* HgIn2Te2(110) surface (Ibam, no. 72): r²SCAN WF 4.58 eV
* Fe7Ni5(061) surface (Cmmm, no. 65): r²SCAN WF 4.83 eV
* MnFe4Ga(20-21) surface (P-3m1, no. 164): r²SCAN WF 3.88 eV
* BaIn6 (Cmmm), (010) surface: r²SCAN WF 2.90 eV